Simulation summary

| compound | case | theory | remark | result |
|---|---|---|---|---|
| aqueous cleavage of the Si-N bond of Si(NH2)2F-NHSiH3 (a cluster model of silicon nitride) by acetic acid | 3 additional explicit water molecules, 1 M etchant, associative mechanism | ωB97M-V/SMD//B3LYP-D4 | this method missed its lab check | electronic energy of the sixth intermediate relative to the separated reactants (adduct) -98.6 kJ/mol; electronic energy of the seventh transition state relative to the separated reactants (Si-N breaks) -73.9 kJ/mol; product complex (PC) electronic energy relative to infinitely separated reactants -117.5 kJ mol⁻¹ |
| the aqueous cleavage of the Si-N bond of Si(NH2)3-NHSi(OH)3 (a cluster model of silicon nitride) by water (helped by H3PO4) | 3 further explicit waters, etchant at 1 mol/L, associative path | ωB97M-V/SMD//B3LYP-D4 | this method missed its lab check | electronic energy of the sixth intermediate relative to the separated reactants (adduct) -161.9 kJ/mol; electronic energy of the seventh transition state relative to the separated reactants (H transfer) -150.5 kJ/mol; electronic energy of the seventh intermediate relative to the separated reactants (adduct) -160.0 kJ/mol; electronic energy of the eighth transition state relative to the separated reactants (H transfer) -130.2 kJ/mol; electronic energy of the eighth intermediate relative to the separated reactants (adduct) -140.9 kJ/mol; electronic energy of the ninth transition state relative to the separated reactants (H transfer) -110.4 kJ/mol |